{"compound": "monoclinic SnPtS₂Se₂", "space_group": "P2/m, #10", "system": "sheet, 2-layer slab", "method": "GLLB-SC", "remark": "doubtful", "directionally averaged hole effective mass (harmonic mean) [m_0]": 0.748}
{"compound": "Sb4S3Te3", "space_group": "Cm", "system": "sheet, 1 layer", "method": "LDA", "directionally averaged hole effective mass (harmonic mean) [m_0]": 0.372}
{"compound": "BaSr3Al2Nb2O12", "space_group": "I4mm", "method": "r2SCAN", "remark": "doubtful", "directionally averaged hole effective mass (harmonic mean) [m_0]": 1.420}
{"compound": "hexagonal boron nitride (BN)", "space_group": "P6̄m2, #187", "system": "sheet, 4-layer slab", "method": "rev-vdW-DF2", "directionally averaged hole effective mass (harmonic mean) [m_0]": 0.925}
{"compound": "Sn3Ge3Se2STe3", "space_group": "Cm", "method": "LDA", "remark": "doubtful: the gap is so narrow that the bands may be inverted", "directionally averaged hole effective mass (harmonic mean) [m_0]": 0.116}
{"compound": "V₂MoO₈", "system": "sheet", "method": "r2SCAN+D3(BJ)", "directionally averaged hole effective mass (harmonic mean) [m_0]": 5.747}
{"compound": "monoclinic ordered ZnGa₀.₅AlIn₀.₅O₄", "space_group": "C2/m, #12", "method": "PBE", "remark": "doubtful", "directionally averaged hole effective mass (harmonic mean) [m_0]": 2.183}
{"compound": "SnGe3S6Se2", "space_group": "P1", "method": "r2SCAN", "remark": "doubtful", "directionally averaged hole effective mass (harmonic mean) [m_0]": 0.729}
{"compound": "cubic aluminium trifluoride (AlF₃)", "space_group": "Pm3̄m, #221", "method": "PBEsol", "remark": "doubtful", "directionally averaged hole effective mass (harmonic mean) [m_0]": 2.646}
{"compound": "monoclinic Ge₂BiSb₃Te₈", "space_group": "Cm, #8", "method": "rev-vdW-DF2", "remark": "doubtful: the gap is so narrow that the bands may be inverted", "directionally averaged hole effective mass (harmonic mean) [m_0]": 0.327}
{"compound": "orthorhombic CsKTe₃", "space_group": "Cmc2₁, #36", "method": "PBE", "directionally averaged hole effective mass (harmonic mean) [m_0]": 0.977, "Hill-averaged shear modulus GH [GPa]": 6.04, "Young's modulus (Voigt–Reuss–Hill average) [GPa]": 15.35, "νH": 0.270, "longitudinal acoustic velocity (polycrystalline average) [km/s]": 2.129}
{"compound": "cubic ordered Mg₀.₅Zn₀.₅Al₂S₄", "space_group": "F4̄3m, #216", "method": "PBE", "remark": "doubtful", "directionally averaged hole effective mass (harmonic mean) [m_0]": 0.729}